diamond cubic silicon (space group #227), point defect Re_Si, charge 0, spin 1/2, about D2d symmetry, nucleus: Si with 4 Si at 2.35 to 2.36 Å, 4.51 Å from the atom with the most spin, mean of 8 alike / r2SCAN on HSE06 geometries (remark: a mean over unlike nuclei or directions; the isotropic part lacks core polarization) / A_iso(²⁹Si): 1.21 MHz / anisotropic ²⁹Si hyperfine constant b (A∥ = a + 2b): -0.28 MHz
beta-silicon carbide, V_Si-V_C associate, 3C polytype, charge +1, spin 3/2, about C3v symmetry, nucleus: Si with 4 C at 1.88 to 1.89 Å, 4.61 Å from the atom with the most spin, mean of 3 alike / DD-PBE0 on HSE06 geometries (remark: a state with opposed spins is lower; not HSE06's ground state; the isotropic part lacks core polarization) / A_iso(²⁹Si): -2.32 MHz / anisotropic ²⁹Si hyperfine constant b (A∥ = a + 2b): -0.45 MHz
alpha-quartz silicon dioxide (space group #154), point defect Fᵢ, charge 0, spin 1/2, about C1 symmetry, nucleus: Si with 4 O at 1.59 to 1.62 Å, 3.63 Å from the atom with the most spin / r2SCAN on HSE06 geometries (remark: the isotropic part lacks core polarization) / A_iso(²⁹Si): -7.78 MHz / anisotropic ²⁹Si hyperfine constant b (A∥ = a + 2b): -1.65 MHz
β-silicon nitride (space group #176), V_N-C_Si associate, charge -2, spin 1/2, on the N site with 3 Si at a mean 1.74 Å, about C1 symmetry, nucleus: Si with 4 N at 1.73 to 1.76 Å, 2.9 Å from the atom with the most spin / PBEsol on HSE06 geometries (remark: the isotropic part lacks core polarization) / A_iso(²⁹Si): -26.2 MHz / anisotropic ²⁹Si hyperfine constant b (A∥ = a + 2b): -2.44 MHz